| Formula | System | Functional | Remark | Result |
|---|---|---|---|---|
| Al-doped polar orthorhombic HfO$_{2}$ (Pca2₁) with Al on 6.25% of cation sites and charge-compensating vacancies on 1.56% of O sites | epitaxially strained to the (001) plane of the polar phase at -1% biaxial strain, in its own lowest-energy orientation, single Hf$_{30}$Al$_{2}$O$_{63}$ SQS | HSE06 on r²SCAN+rVV10 geometries | not checked against measurements | energy relative to the polar orthorhombic Pca2_1 film 0.0 meV per formula unit |
| gas-phase dissociative electron attachment e⁻ + HfCl3(NEt2) → HfCl2(NEt2)⁻ + Cl | - | PBE0-D3(BJ)//ωB97X-D3(BJ) | not checked against measurements | thermochemical threshold at 0 K 4.57 eV |
| gas-phase dissociative ionization e⁻ + Zn(OMe)2 → Zn(OMe) + OCH3⁺ (rearranged) + 2 e⁻ | - | PBE0-D3(BJ)//ωB97X-D3(BJ) | not checked against measurements | thermochemical threshold at 0 K 10.66 eV |
| the gas-phase dissociative ionization e⁻ + Pt(CO)2(PH3) → Pt(CO)(PH3)⁺ + CO + 2 e⁻ | - | ωB97M-V//ωB97X-D3(BJ) | not checked against measurements | thermochemical threshold at 0 K 8.69 eV |
| splitting of SiH$_{3}$SiH$_{2}$* into co-products SiH$_{3}$* and SiH$_{2}$* on the (111) face of nickel | - | optB88-vdW//rev-vdW-DF2 | the same calculation in rev-vdW-DF2 missed its lab check; the path may rise further; a lower path, on which other bonds change too, may exist; only an estimate, as no saddle converged; further bonds break past the saddle | E$_{TS}$ − E$_{IS}$, with the adsorbed reactant as initial state 0.54 eV |
| pristine Cu(111) | reaction SiH3(NiPr2) → SiH2(NiPr2)* + H* (SiH3(NiPr2) = (diisopropylamino)silane), cell footprint 0.88 nm², gas pressure set to 10 Pa | transition-state theory on rev-vdW-DF2//r²SCAN+rVV10 | this method missed its lab check on sticking probabilities; no saddle was found | log10 of the reactive sticking probability at 250 °C 0.0 |
| amorphous In-Ga-O with In:Ga = 1:1 | O atom (bonded to 1 In and 2 Ga; 3.58 Å from the defect) at an O vacancy holding one H (charge -1; as H on metal; the missing O was bonded to 3 In; nearest metals In at 1.7 Å, In at 1.9 Å, In at 2.4 Å, Ga at 3.4 Å and In at 3.4 Å) | LAK on r²SCAN geometries | such values missed their lab check; a learned potential made the glass; metals trap two of the electrons, and in HSE06 such forms are almost never as stable as charge +1 | NQCC C_Q for ¹⁷O -4.24 MHz |
| Ti-alloyed polar Pca2₁ ZrO$_{2}$ with Ti on 12.5% of cation sites | (001) film, biaxial strain ε = 0%, one quasi-random cation arrangement in a Zr$_{28}$Ti$_{4}$O$_{64}$ cell | GGA-PBEsol | not checked against measurements | calculated electronic band gap (counting any defect levels) 2.95 eV |